Within optB86b-vdW on r2SCAN geometries, vanadium hopping between interstitial positions in tungsten disilicide (WSi2) (space group I4/mmm) (remark: not checked against measurements; may not be converged with the cell's size) is found to have a formation energy of the highest transition state for V migration, referenced to bulk V of 7.11 eV.
Au hopping between interstitial positions in zirconium diboride (ZrB2) (space group P6/mmm) was studied in PBEsol on r2SCAN geometries (remark: not checked against measurements; may not be converged with the cell's size; a lower path may be missing), where its formation energy of the highest transition state for Au migration, referenced to bulk Au equals 13.69 eV.
Os hopping between interstitial positions in molybdenum disilicide (MoSi2) (space group I4/mmm) was studied in optB86b-vdW on r2SCAN geometries (remark: not checked against measurements; may not be converged with the cell's size), where its formation energy of the highest transition state for Os migration, referenced to bulk Os equals 8.16 eV.